Calculated properties

## diamond (carbon), B_C–B_C pair, charge -1, spin 1/2, about D3d symmetry, nucleus: C with 4 C at 1.53 to 1.54 Å, 3.81 Å from the atom with the most spin, mean of 6 alike
DFT-HSE06 results
isotropic HFCC for ¹³C: 4.05 MHz
anisotropic ¹³C HFC A_aniso (A∥ = A_iso + 2A_aniso): 0.96 MHz
Voronoi spin population of the atom: 0.006 electrons
PAW-sphere s spin population of the atom: 0.001 electrons
local p-channel spin population (PAW-sphere projection): 0.003 electrons

## 4H-SiC (P63mc), interstitial Ru, 4H polytype, charge -1, spin 1/2, about C1 symmetry, nucleus: C with 3 Si at 1.76 to 1.95 Å and 1 Ru at 2.00 Å, 2.0 Å from the atom with the most spin
PBEsol on HSE06 geometries results
isotropic HFCC for ¹³C: 28.5 MHz
anisotropic ¹³C HFC A_aniso (A∥ = A_iso + 2A_aniso): 23.1 MHz
Voronoi spin population of the atom: 0.257 electrons